Calculated properties

NiAsO₂ (P1, #1) by r2SCAN+U -> electron m* (∥ a) 0.79 m0, conduction-band effective mass at 19° from the normal to the (001) plane 4.7 m0, electron effective mass at 22° from [11̄1̄] 13 m0
C8H24MnN2Se10Sn4 (I-4) by r2SCAN+rVV10 -> me* (∥ ab) 0.64 m0, effective mass of electrons along the crystallographic c axis 0.58 m0
Cr₂Tl₂AsS₆ (C2/m, #12) by r²SCAN -> electron effective mass at 4° from [101] 1.6 m0, electron effective mass along b 3.0 m0, electron effective mass at 9° from [101̄] 4.8 m0
Ca2PdF6 (Cmce) by r²SCAN -> electron m* (∥ a) 27 m0
C₄H₈O₂ (P1̄, #2) by r2SCAN+rVV10 -> conduction-band effective mass at 4° from the normal to the (001) plane 3.8 m0, electron effective mass at 15° from [11̄0] 19 m0, electron effective mass at 22° from [110] 41 m0
SiOF2 (Pbcm) by r2SCAN+rVV10 -> effective mass of electrons along the crystallographic c axis 0.54 m0, electron effective mass along b 0.58 m0, electron m* (∥ a) 0.59 m0
C₁₀H₁₈CuN₂O₈ (P2₁/c, #14) by r2SCAN+rVV10 -> electron effective mass along b 3.9 m0
K2S3 (Cmc21) by r2SCAN+rVV10 -> electron m* (∥ a) 0.30 m0, effective mass of electrons along the crystallographic c axis 0.70 m0, electron effective mass along b 4.8 m0
Fe₂AgBr₈ (C2/m, #12) by r2SCAN+U+rVV10 -> me* (15° from [100]) 7.0 m0, electron effective mass along b 8.3 m0, conduction-band effective mass at 15° from the normal to the (001) plane 9.3 m0
Cr₃H₉S₂O₁₅ (P1, #1) by r2SCAN+U+rVV10 -> electron effective mass at 6° from [11̄1] 5.3 m0, electron effective mass at 18° from [11̄1̄] 9.5 m0, electron effective mass at 20° from [111̄] 13 m0
SnAg₂EuS₄ (I222, #23) by r²SCAN -> electron m* (∥ a) 0.22 m0, electron effective mass along b 0.34 m0, effective mass of electrons along the crystallographic c axis 0.47 m0
RuAgNaF₆ (P3̄1c, #163) by r²SCAN -> me* (∥ ab) 9.3 m0, effective mass of electrons along the crystallographic c axis 48 m0
MgI2 (R-3m) by r2SCAN+rVV10 -> me* (∥ ab) 0.39 m0, effective mass of electrons along the crystallographic c axis 0.56 m0
VSnO₄ (Cmmm, #65) by r2SCAN+U -> electron m* (∥ a) 1.3 m0, effective mass of electrons along the crystallographic c axis 3.4 m0, electron effective mass along b 16 m0
PrSiBO₅ (P3₁, #144) by r²SCAN -> me* (∥ ab) 3.8 m0, effective mass of electrons along the crystallographic c axis 2.8 m0
ZrSc₂MnS₆ (R3, #146) by r²SCAN -> me* (∥ ab) 1.6 m0, effective mass of electrons along the crystallographic c axis 4.1 m0
Ba4SiAs4 (P42/nmc) by r2SCAN+rVV10 -> me* (∥ ab) 0.48 m0, effective mass of electrons along the crystallographic c axis 0.74 m0
BeRbI₃ (C2/m, #12) by r2SCAN+rVV10 -> electron effective mass at 10° from [101] 0.62 m0, electron effective mass along b 0.73 m0, electron effective mass at 28° from [101̄] 0.99 m0
Mg₃Li₂F₈ (Cmce, #64) by r²SCAN -> electron m* (∥ a) 0.60 m0, effective mass of electrons along the crystallographic c axis 0.61 m0, electron effective mass along b 0.61 m0
AlSbO₄ (Pnc2, #30) by r²SCAN -> electron m* (∥ a) 0.32 m0, effective mass of electrons along the crystallographic c axis 0.35 m0, electron effective mass along b 0.36 m0
KLiSO4 (Pna21) by r²SCAN -> effective mass of electrons along the crystallographic c axis 0.60 m0, electron effective mass along b 0.61 m0, electron m* (∥ a) 0.64 m0
C10H10N2O7S2Zn2 (C2/c) by r2SCAN+rVV10 -> electron effective mass along b 3.4 m0, electron m* (∥ a) 9.3 m0
NpBa₂Rb₃O₆ (C2/m, #12) by r²SCAN -> me* (3° from [100]) 5.7 m0, electron effective mass along b 15 m0, conduction-band effective mass at 3° from the normal to the (001) plane 23 m0
PaOCl (C2/m, #12) by r2SCAN+rVV10 -> electron effective mass along b 1.2 m0, electron m* (∥ a) 9.4 m0